Calculated properties

With HSE06 (partly with r2SCAN force constants) + T-matrix and Boltzmann transport, we obtain for an antimony substitutional on magnesium (Sb(Mg)) in cubic MgO (#225) (charge +1, no free-carrier scattering, 1e20 defects/cm³) (remark: the same calculation in r2SCAN missed its lab check on dopants that give free carriers; the defect's scattering is probably a little low) a lattice thermal conductivity at 300 K with defect scattering from force-constant changes only of 41.9 W/(m·K).
Calculations on a germanium substitutional on carbon (Ge(C)) in 4H-CSi (4H polytype, hexagonal (h) C site, charge +2, 2 unpaired electrons, no free-carrier scattering, averaged over directions) with PBEsol (partly with r2SCAN force constants) + T-matrix and Boltzmann transport (remark: the same calculation in r2SCAN missed its lab check on dopants that give free carriers; the defect's scattering is probably a little low; leaves out scattering by the defect's spin or reorientation; rough, as it's largely extrapolated to long waves; rough, as its electronic state depends on the k-points; the force constants are rough; sensitive to a small gap between the defect's levels) yield a lattice thermal conductivity at 300 K for a defect concentration of 1 × 10²¹ cm⁻³ of 25.0 W/(m·K).
With r2SCAN + T-matrix and Boltzmann transport, we obtain for a chromium substitutional on gallium (Cr(Ga)) in wurtzite GaN (#186) (charge +1, 2 unpaired electrons, no free-carrier scattering, 1e20 defects/cm³) (remark: this method missed its lab check on dopants that give free carriers; the defect's scattering is probably a little low; leaves out scattering by the defect's spin or reorientation; the change in the bonds probably reaches beyond the atoms calculated) a lattice thermal conductivity perpendicular to the c axis at 300 K of 190 W/(m·K) and a c-axis lattice thermal conductivity κ_L at 300 K of 187 W/(m·K).
Calculations on a phosphorus interstitial defect (Pᵢ) in cubic AsGa (charge +1, no free-carrier scattering) with HSE06 (partly with r2SCAN force constants) + T-matrix and Boltzmann transport (remark: the same calculation in r2SCAN missed its lab check on dopants that give free carriers; the defect's scattering is probably a little low; from a small supercell, whose images affect the defect strongly) yield a 300 K lattice thermal conductivity at a defect density of 1E17 cm-3 of 46.0 W/(m·K), a phononic thermal conductivity at 300 K with 1 × 10¹⁸ defects per cubic centimeter of 44.5 W/(m·K), a phonon thermal conductivity at 300 K and a defect density of 1 × 10¹⁹ cm⁻³ of 35.9 W/(m·K), a κ_ph (T = 300 K, N_def = 1 × 10²⁰ cm⁻³) of 18.1 W/(m·K) and a lattice thermal conductivity at 300 K for a defect concentration of 1 × 10²¹ cm⁻³ of 6.19 W/(m·K).
With HSE06 (partly with r2SCAN force constants) + T-matrix and Boltzmann transport, we obtain for the aluminum monovacancy (V_Al) in cubic AlSb (charge -3, no free-carrier scattering) (remark: the same calculation in r2SCAN missed its lab check on dopants that give free carriers; the defect's scattering is probably a little low; the change in the bonds probably reaches beyond the atoms calculated; from a small supercell, whose images affect the defect strongly; a lower structure may have been missed; this charge state may not be the stable one) a 300 K lattice thermal conductivity at a defect density of 1E17 cm-3 of 68.0 W/(m·K), a phononic thermal conductivity at 300 K with 1 × 10¹⁸ defects per cubic centimeter of 63.8 W/(m·K), a phonon thermal conductivity at 300 K and a defect density of 1 × 10¹⁹ cm⁻³ of 45.1 W/(m·K), a κ_ph (T = 300 K, N_def = 1 × 10²⁰ cm⁻³) of 18.7 W/(m·K) and a lattice thermal conductivity at 300 K for a defect concentration of 1 × 10²¹ cm⁻³ of 6.27 W/(m·K).
With HSE06 (partly with r2SCAN force constants) + T-matrix and Boltzmann transport, we obtain for a niobium substitutional on gallium (Nb(Ga)) in beta-Ga₂O₃ (#12) (octahedral Ga site, charge +2, no free-carrier scattering, 1e20 defects/cm³, axes b < c < a) (remark: the same calculation in r2SCAN missed its lab check on dopants that give free carriers; the defect's scattering is probably a little low) a lattice thermal conductivity κ_lat in the [100] direction at 300 K of 10.5 W/(m·K), a lattice thermal conductivity along the b axis at 300 K of 16.0 W/(m·K) and a κ_ph (⊥ ab, T = 300 K) of 13.9 W/(m·K).
Calculations on fluorine on a lattice site (F(C)) in cubic C (#227) (charge +1, no free-carrier scattering, 1e20 defects/cm³) with HSE06 (partly with r2SCAN force constants) + T-matrix and Boltzmann transport (remark: the same calculation in r2SCAN missed its lab check on dopants that give free carriers; from a small supercell, whose images affect the defect strongly) yield a phonon thermal conductivity at 300 K with mean free paths limited to 20 nm by boundary scattering of 63.6 W/(m·K), a phonon thermal conductivity at 300 K with mean free paths limited to 100 nm by boundary scattering of 168 W/(m·K) and a phonon thermal conductivity at 300 K with mean free paths limited to 1000 nm by boundary scattering of 319 W/(m·K).
With PBEsol (partly with r2SCAN force constants) + T-matrix and Boltzmann transport, we obtain for a niobium substitutional on hafnium (Nb(Hf)) in baddeleyite-type HfO₂ (charge +1, no free-carrier scattering, 1e20 defects/cm³, averaged over directions) (remark: the same calculation in r2SCAN missed its lab check on dopants that give free carriers; the defect's scattering is probably a little low; the host's anharmonic force constants fit less well than usual) a lattice thermal conductivity at 300 K with defect scattering from force-constant changes only of 12.8 W/(m·K).
With r2SCAN + T-matrix and Boltzmann transport, we obtain for Pd on Al's site in alpha-Al2O3 (R-3c) (charge +1, no free-carrier scattering, averaged over directions) (remark: this method missed its lab check on dopants that give free carriers; the defect's scattering is probably a little low) a 300 K lattice thermal conductivity at a defect density of 1E17 cm-3 of 39.5 W/(m·K), a phononic thermal conductivity at 300 K with 1 × 10¹⁸ defects per cubic centimeter of 39.4 W/(m·K), a phonon thermal conductivity at 300 K and a defect density of 1 × 10¹⁹ cm⁻³ of 38.2 W/(m·K), a κ_ph (T = 300 K, N_def = 1 × 10²⁰ cm⁻³) of 31.1 W/(m·K) and a lattice thermal conductivity at 300 K for a defect concentration of 1 × 10²¹ cm⁻³ of 16.3 W/(m·K).
Calculations on a hydrogen substitutional on phosphorus (H(P)) in zinc-blende GaP (charge +2, H relaxed off the site, no free-carrier scattering, 1e20 defects/cm³) with PBEsol (partly with r2SCAN force constants) + T-matrix and Boltzmann transport (remark: the same calculation in r2SCAN missed its lab check on dopants that give free carriers; the defect's scattering is probably a little low; rough, as an atom is too loosely held to be harmonic) yield a phonon thermal conductivity at 300 K with mean free paths limited to 20 nm by boundary scattering of 5.36 W/(m·K), a phonon thermal conductivity at 300 K with mean free paths limited to 100 nm by boundary scattering of 8.93 W/(m·K) and a phonon thermal conductivity at 300 K with mean free paths limited to 1000 nm by boundary scattering of 12.2 W/(m·K).
Calculations on Cl on N's site in wurtzite AlN (P63mc) (neutral, Cl relaxed off the site, 1e20 defects/cm³, averaged over directions) with r2SCAN + T-matrix and Boltzmann transport (remark: this method missed its lab check; the change in the bonds probably reaches beyond the atoms calculated) yield a lattice thermal conductivity at 300 K with defect scattering from the mass difference only of 271 W/(m·K) and a lattice thermal conductivity at 300 K with defect scattering from force-constant changes only of 102 W/(m·K).
Calculations on a tin substitutional on aluminum (Sn(Al)) in zinc-blende AlAs (charge +1, no free-carrier scattering, 1e20 defects/cm³) with PBEsol (partly with r2SCAN force constants) + T-matrix and Boltzmann transport (remark: the same calculation in r2SCAN missed its lab check on dopants that give free carriers) yield a lattice thermal conductivity at 300 K with defect scattering from the mass difference only of 35.1 W/(m·K).